Calculations on Ge6SiO8 [F-43m] with r²SCAN yield an elastic shear modulus of 24 GPa and a tensile modulus of 61 GPa.
With r2SCAN+rVV10, we obtain for the (100) surface of KPtGa2 [P21/c] a surface formation energy of 0.62 J m⁻².
Calculations on PtSbAs [P2_13, cubic] with r²SCAN yield a volume per atom of 20.4 Å³/atom.
With r2SCANh, we obtain for Hf3O3N2 [Cmcm, orthorhombic] a calculated energy gap of 4.49 eV.
Calculations on Rb2GdLuO4 [P2/m, monoclinic] with HSE06 yield a calculated minimum direct energy gap of 4.94 eV, a calculated band gap with SOC of 4.80 eV, a D_calc of 6.89 g/cm3 and an energy above the convex hull of competing phases of 6 meV/atom.
Calculations on BaZrN2 [P4/nmm] with the study of doping limits (r2SCAN, against HSE06's band edges) yield a p-type doping limit above the VBM of 0.44 eV and an n-type Fermi-level pinning position below the conduction band edge of -0.97 eV.
Calculations on the (101) surface of ordered NiGe0.5Si0.5 [Pmn2_1, orthorhombic] (spin-restricted) with r²SCAN yield a surface formation energy of 1.51 J m⁻².
With r²SCAN, we obtain for Li4NBr [P4/mmm] a K0 of 45 GPa.
With r²SCAN, we obtain for LaBe2Ge2 [I4/mmm, tetragonal] a net magnetization of 0.00 μ_B/atom.
Calculations on CuMgBeAlS4 [Pc, monoclinic] with HSEsol yield a net magnetization of 0.00 μ_B/atom.
With r2SCAN+U, we obtain for MgO [I4/m, tetragonal] a net magnetization of 0.00 μ_B/atom.
Calculations on Fe2Pt5 [C2/c] with r²SCAN yield a D_calc of 17.59 g/cm3, an energy above the convex hull of competing phases of 66 meV/atom, an energy of cohesion of 5.63 eV/atom and a DOS at the Fermi level of 0.68 per eV per atom.
With r2SCAN+rVV10, we obtain for Li2BiTaO6 [Pc, monoclinic] a D_calc of 7.62 g/cm3, an energy above the convex hull of competing phases of 21 meV/atom and an energy of cohesion of 5.27 eV/atom.
With r²SCAN, we obtain for the neutral scandium vacancy (V_Sc) in Sc3Al5O12 [Ia-3d, cubic] (Sc-rich) a defect formation energy of 14.46 eV.
Calculations on Ni6SiTe2 [I4mm, tetragonal] with r2SCAN+rVV10 yield a volume per atom of 13.9 Å³/atom.
Calculations on the (11-23) surface of ScVO3 [R-3, rhombohedral] with r²SCAN yield a surface formation energy of 1.54 J m⁻².
With r²SCAN, we obtain for TiSi2O6 [P-1] a D_calc of 2.93 g/cm3, an energy above the convex hull of competing phases of 27 meV/atom and an energy of cohesion of 6.55 eV/atom.
Calculations on TeO3 [R-3c] with a search for surface states (r2SCAN+rVV10) (remark: may differ on a face or cut of like energy) yield a calculated energy range of the band gap covered by surface states of 1.33 eV, a calculated intrusion of filled surface bands into the bulk gap of 1.33 eV and a calculated band gap narrowing due to unoccupied surface states of 0.00 eV.
With r²SCAN, we obtain for PbTcO3 [Fd-3m] a volume per atom of 13.9 Å³/atom.
With r²SCAN, we obtain for BiSiAsO5 [P-1] a D_calc of 4.49 g/cm3, an energy above the convex hull of competing phases of 66 meV/atom and an energy of cohesion of 4.91 eV/atom.
Calculations on Zn4(O2)(SeO4)3 [I-4, tetragonal] with HSE06 yield a calculated energy gap of 3.98 eV.
Calculations on wollastonite (CaSiO3) [P-1, triclinic] with r²SCAN yield a D_calc of 2.91 g/cm3, an energy above the convex hull of competing phases of -28 meV/atom and an energy of cohesion of 6.33 eV/atom. Experimentally, it has a density of 2.92 g/cm³ (β (wollastonite)).
With r²SCAN, we obtain for Ti16Ru15Cu [Fm-3m, cubic] a formation enthalpy of -0.78 eV/atom.
Calculations on W9Se6S11 [C2/m] with r2SCAN+rVV10 yield a calculated energy gap of 0.79 eV.